gaseous HfF2(OH)⁻ (singlet, anion of: difluoro(hydroxo)hafnium) was studied in ωB97X-D3(BJ), where its Hirshfeld charge q(Hf) equals 0.05 e, its charge on each fluorine atom by Hirshfeld partitioning equals -0.35 e and its hydroxo ligand Hirshfeld charge q(OH) equals -0.35 e.
gaseous HfOCl (name: chlorooxohafnium) was studied in ωB97X-D3(BJ), where its Hirshfeld charge q(Hf) equals 0.71 e, its Hirshfeld charge q(O) equals -0.48 e, its Hirshfeld charge q(Cl) equals -0.23 e, its Hirshfeld ρs(Hf) equals 0.97, its Hirshfeld ρs(O) equals 0.00 and its Hirshfeld ρs(Cl) equals 0.03.